First-principles data

[B2GP-PLYP-D3(BJ)//ωB97X-D3(BJ)] the gas-phase dissociative electron attachment e⁻ + AuCl(PH3) → AuCl⁻ + PH3 (remark: not checked against measurements): thermodynamic energy threshold E_thr at 0 K = 0.39 eV
[B2GP-PLYP-D3(BJ)//ωB97X-D3(BJ)] OH⁻ formation from Al(OH)₂ by gas-phase DEA with loss of neutral Al(OH) (remark: not checked against measurements): thermodynamic energy threshold E_thr at 0 K = 1.65 eV
[PBE0-D3(BJ)//ωB97X-D3(BJ)] gas-phase CO⁺ formation via e⁻ + Pd(CO)₂ → Pd(CO) + CO⁺ + 2e⁻ (remark: not checked against measurements): thermodynamic energy threshold E_thr at 0 K = 15.48 eV
[B2GP-PLYP-D3(BJ)//ωB97X-D3(BJ)] I-loss channel forming GeCl₂I⁻ in DEA to gaseous GeCl₂I₂ (remark: not checked against measurements): thermodynamic energy threshold E_thr at 0 K = -1.30 eV
[PBE0-D3(BJ)//ωB97X-D3(BJ)] gas-phase dissociative ionization e⁻ + SeH(iPr) → SeH + iPr⁺ + 2 e⁻ (remark: not checked against measurements): thermodynamic energy threshold E_thr at 0 K = 9.87 eV
[CCSD(T)//ωB97X-D3(BJ)] gas-phase dissociative ionization e⁻ + In(OMe) → In⁺ + OCH3 + 2 e⁻ (remark: not checked against measurements): thermodynamic energy threshold E_thr at 0 K = 9.22 eV
[r2SCAN-D4//ωB97X-D3(BJ)] dissociative (e,2e) reaction of gas-phase PtOF leading to neutral PtO and the F⁺ ion (remark: not checked against measurements; a ground state's spin is unsure): thermodynamic energy threshold E_thr at 0 K = 21.43 eV
[B2GP-PLYP-D3(BJ)//ωB97X-D3(BJ)] the gas-phase ion-pair formation e⁻ + Mo(NtBu)(NMe2) → Mo(NtBu)⁺ + NMe2⁻ + e⁻ (remark: not checked against measurements; spin-contaminated): thermodynamic energy threshold E_thr at 0 K = 9.21 eV